Compound & Symmetry & System & Functional & Remark & Result \\
\hline
aluminum & Fm3̄m, no. 225 & uniaxial strain εzz, z ⊥ (110), εxx = εyy = εxy = 0 & r²SCAN & - & true axial stress σt under 1.2% tensile strain 1.71 GPa; true axial stress σt under 3% tensile strain 3.89 GPa; true axial stress σt under 6% tensile strain 6.75 GPa; true axial stress σt under 9% tensile strain 8.68 GPa; true axial stress σt under 12% tensile strain 9.99 GPa; true axial stress σt under 15% tensile strain 10.8 GPa \\
the gas-phase dissociative electron attachment e⁻ + Ga(OAc) → Ga⁻ + OAc & - & - & B2GP-PLYP-D3(BJ)//ωB97X-D3(BJ) & not checked against measurements; an atom's spin-orbit lowering may be too small & thermochemical reaction threshold ΔE(0 K) 4.54 eV \\
2×1-reconstructed Si₀.₅Ge₀.₅(100) surface, one H per dimer atom, after 0.8 H per square nanometre are replaced by Br & - & removal of one surface atom as SiBr(g), cell area 1.23 nm² & HSE06//r2SCAN+rVV10 & not checked against measurements; an upper bound; one random arrangement of the alloy & removal energy at the easiest site found, with any ligands taken from the surface 6.02 eV \\
wurtzite AlN with Zr replacing Al at the 180° domain wall on (112̄0) & - & armchair-type IDB, defect with net charge +1e, defect coverage of one per 107 Å², planar wall displacement & LDA on r2SCAN+rVV10 geometries & not checked against measurements & domain-wall propagation barrier in the absence of the defect, at equal wall area 1.946 eV \\
Ru(0001), with a full layer of H in fcc hollows & - & F atom (in ClF; bonded to Cl) of reacted ClF3 (split into ClF2 (on Ru) and F (on Ru)), coverage 0.99 per nm² & r2SCAN ΔSCF on r2SCAN+rVV10 geometries & not checked against measurements; other products may be lower & ΔEB(F 1s) vs. the mean for inequivalent Cl-bound F in ClF₃(g) after adding the work function Φ of the adsorbate-free surface -4.94 eV; initial-state part of the F 1s shift (relative to F bonded to Cl in gaseous ClF3, the mean over its unlike such atoms, after adding the adsorbate-free surface's work function) -1.47 eV; final-state (screening) part of the F 1s shift (relative to F bonded to Cl in gaseous ClF3, the mean over its unlike such atoms, after adding the adsorbate-free surface's work function) -3.47 eV \\
Y substituting for Hf at the 180° domain wall on (110) in ferroelectric orthorhombic (Pca2_1) Hf₀.₅Zr₀.₅O₂ & - & with the tetragonal pattern reversed and the polar layers in register, cations ordered in planes that alternate along c, charge -1, defect at (0.5, 0.5, 0) of the non-polar parent's cell, one defect per 74 Å² of wall & PBEsol on r2SCAN+rVV10 geometries & not checked against measurements; uncorrected for its images' field, which can attract the wall & defect–domain-wall binding energy (positive = attractive) 0.091 eV; absolute energy difference between the two domains 0.000 eV \\
a-HfO₂ (6.7 OH/nm²) & - & reaction O-H* + Ru(EtCp)2 → O-Ru(EtCp)* + EtCpH (Ru(EtCp)2 = bis(ethylcyclopentadienyl)ruthenium) at a full inhibitor layer of acetylacetone (enol) (bound by Hacac + OH* → C5H7O2* + H2O; 3.3 per nm²), less one molecule per cell,, 1.19 nm² slab cell, gas phase at 10 Pa & transition-state theory on HSE06-D3(BJ)//r2SCAN+rVV10 & not checked against measurements; a higher saddle may lie on the way; crowded by its periodic images; from a constrained structure, not a true saddle; one patch of a glass that a learned potential made; with estimated vibrations & Ea(from adsorbed state, 250 °C) in the Arrhenius rate law 3.33 eV; log k (base 10, k in s⁻¹) for the surface reaction from the adsorbed state at 250 °C -19.6 \\
cluster of 6 Rh atoms on Ti(0001) & - & lowest-energy structure found, unreacted with the surface & GGA-PBEsol & the same calculation in r2SCAN+rVV10 missed its lab check; a larger cell may hold a lower, longer shape; the program warned about an electronic state; the slab's magnetism may be an artefact & per-atom energy with the bulk metal as zero -0.94 eV; average energy per atom needed to remove all atoms of the cluster from the surface to vacuum as free atoms 7.61 eV; reaction energy for dissociation into adsorbed fragments of 4 and 2 atoms 0.00 eV; reaction energy for dissociation into adsorbed fragments of 3 and 3 atoms -0.01 eV \\